Relaxed structures from a DFT study of OH adsorbed on Mo(110) precovered with 8.9 Cl per nm²

They can include metastable forms and reference structures, such as a clean host or a free molecule. Learned potentials proposed many of the starting structures, and made any amorphous part.

A slab (Cl10HMo64O), relaxed in rev-vdW-DF2 with the first 32 atoms held:
76
Lattice="10.9074 0 0 -3.6358 10.2836 0 0 0 22.5" pbc="T T F"
Mo 0 0 6
Mo 2.727 0 6
Mo 5.454 0 6
Mo 8.181 0 6
Mo -0.909 2.571 6
Mo 1.818 2.571 6
Mo 4.545 2.571 6
Mo 7.272 2.571 6
Mo -1.818 5.142 6
Mo 0.909 5.142 6
Mo 3.636 5.142 6
Mo 6.363 5.142 6
Mo -2.727 7.713 6
Mo 0 7.713 6
Mo 2.727 7.713 6
Mo 5.454 7.713 6
Mo 0.909 1.285 8.226
Mo 3.636 1.285 8.226
Mo 6.363 1.285 8.226
Mo 9.089 1.285 8.226
Mo 0 3.856 8.226
Mo 2.727 3.856 8.226
Mo 5.454 3.856 8.226
Mo 8.181 3.856 8.226
Mo -0.909 6.427 8.226
Mo 1.818 6.427 8.226
Mo 4.545 6.427 8.226
Mo 7.272 6.427 8.226
Mo -1.818 8.998 8.226
Mo 0.909 8.998 8.226
Mo 3.636 8.998 8.226
Mo 6.363 8.998 8.226
Mo 4.542 2.579 10.345
Mo -2.718 7.711 10.347
Mo 2.735 0.001 10.414
Mo 6.367 5.156 10.428
Mo -3.619 10.261 10.423
Mo 5.443 0.011 10.48
Mo 8.169 0.009 10.539
Mo 1.803 2.555 10.459
Mo 7.256 2.583 10.484
Mo 9.98 2.577 10.509
Mo 0.915 5.134 10.525
Mo 9.082 5.136 10.456
Mo 3.637 5.153 10.46
Mo 0.009 7.719 10.469
Mo 2.729 7.717 10.544
Mo 5.464 7.717 10.512
Mo 3.772 1.409 12.505
Mo 5.322 3.754 12.498
Mo 7.406 6.568 12.535
Mo -1.946 8.909 12.501
Mo 9.196 1.202 12.615
Mo -0.869 6.398 12.635
Mo 3.608 9.008 12.645
Mo 0.922 1.282 12.651
Mo -0.024 3.835 12.67
Mo 2.654 3.883 12.69
Mo 8.112 3.923 12.726
Mo 1.813 6.426 12.662
Mo 6.366 1.269 12.841
Mo 4.621 6.354 12.752
Mo 0.813 9.056 12.758
Mo 6.3 9.085 12.804
O 7.971 2.136 14.058
Cl 2.747 0.03 14.322
Cl 6.403 5.156 14.351
Cl 4.897 2.43 14.614
Cl 1.227 2.824 14.622
Cl 3.075 5.476 14.632
Cl 0.474 7.307 14.607
Cl 4.844 8.114 14.615
Cl 7.856 8.089 14.594
Cl -1.326 4.665 14.667
Cl 2.395 9.849 14.688
H 8.069 2.156 15.03
